Computed values

Task: estimate the r2SCAN+rVV10 result for Al(111) (Fm-3m)/InAs(110) (F-43m) (remark: this method failed a lab check: work of separation).
Answer: separation work 0.837 J m⁻²

Task: estimate the r2SCAN+rVV10 result for ZnTe(110) (F-43m)/ZrO<sub>2</sub>(100) (P4<sub>2</sub>/nmc).
Answer: separation work 0.594 J m⁻², shortest interatomic distance across the interface 1.96 Å and interface dipole 1.22 eV

Task: estimate the r2SCAN+rVV10 with HSE06 band edges result for BiITe on MoTe2 (remark: this method failed a lab check: barrier for holes).
Answer: ΔE<sub>v</sub> (bottom layer relative to the top layer) 0.679 eV

Task: estimate the HSE result for In<sub>2</sub>AlN<sub>3</sub> (Cmc2<sub>1</sub>, orthorhombic).
Answer: N<sub>v</sub>*K* (electrons, HSE06) 0.9, HSE06 electron effective mass along the lightest direction 0.18 m0, HSE06 conduction-band effective mass in the heavy-mass direction 0.19 m0, smallest HSE06-calculated vertical energy difference between the electron band and the next band near the CB edge 2.54 eV, assured Fermi surface complexity factor for electrons from HSE06 0.9 and assured electron density-of-states effective mass (HSE06) 0.18 m0

Task: estimate the r2SCAN+rVV10 result for YB<sub>2</sub>(10-11) (P6/mmm)/Na<sub>3</sub>As(0001) (P6<sub>3</sub>/mmc).
Answer: shortest interatomic distance across the interface 2.24 Å and interface dipole 1.56 eV

Q: What does r2SCAN+rVV10 give for TiO<sub>2</sub>(112) (I4<sub>1</sub>/amd)/C(100) (Fd-3m)?
A: The shortest interatomic distance across the interface is 1.25 Å.

Task: estimate the r²SCAN result for In on top of ZnS(110).
Answer: interfacial energy σ -0.0458 J m⁻²

Task: estimate the r2SCAN+rVV10 result for Mo<sub>5</sub>Si<sub>3</sub>(110) (I4/mcm)/LaMg(110) (Pm-3m).
Answer: separation work 2.79 J m⁻², shortest interatomic distance across the interface 2.69 Å and Φ(film) − Φ(substrate) 1.22 eV

Task: estimate the r2SCAN with HSE06 band edges result for a CoSi<sub>3</sub> gate electrode on a-HfO<sub>2</sub> (remark: a learned potential made the glass; doubtful).
Answer: E<sub>F</sub> − E<sub>v</sub> at the interface 4.03 eV

Q: What does r2SCAN+rVV10 give for P6/mmm NbB2(10-11) on Fm-3m Cu(110), fit 4?
A: The separation work is 2.83 J m⁻², the shortest interatomic distance across the interface is 2.03 Å and the Φ(film) − Φ(substrate) is -0.132 eV.

Q: What does r2SCAN+rVV10 give for P4/mcc TaTe4(100) on Fm-3m TiC(100)?
A: The separation work is 0.662 J m⁻², the shortest interatomic distance across the interface is 2.24 Å and the Φ(film) − Φ(substrate) is 0.275 eV.

Q: What does r2SCAN+rVV10 give for Fd-3m YPt2(110) on P-6m2 WC(11-20)?
A: The separation work is 3.77 J m⁻², the shortest interatomic distance across the interface is 2.02 Å and the Φ(film) − Φ(substrate) is -0.425 eV.

Task: estimate the r2SCAN+rVV10 result for Ga<sub>2</sub>Se<sub>3</sub>(010) (Cc)/C(110) (Fd-3m).
Answer: shortest interatomic distance across the interface 2.01 Å

Task: estimate the r2SCAN+rVV10 result for RuSi(110) (P2<sub>1</sub>3)/ScAlN<sub>2</sub>(010) (Pmc2<sub>1</sub>) [wurtzite (10-10)].
Answer: separation work 3.12 J m⁻², shortest interatomic distance across the interface 1.74 Å and interface dipole 3.32 eV

Q: What does r2SCAN+rVV10 with HSE06 band edges give for SnS(100) (Pnma) on a GaAs(110) (F-43m) substrate?
A: The ΔE<sub>v</sub> (film relative to the substrate) is 0.166 eV and the ΔE<sub>c</sub> (film relative to the substrate) is 0.0888 eV.

Q: What does r2SCAN+rVV10 give for LiNbO<sub>2</sub>(0001) (P6<sub>3</sub>/mmc)/MgF<sub>2</sub>(100) (P4<sub>2</sub>/mnm)?
A: The separation work is 0.365 J m⁻², the shortest interatomic distance across the interface is 1.93 Å and the interface dipole is -1.13 eV.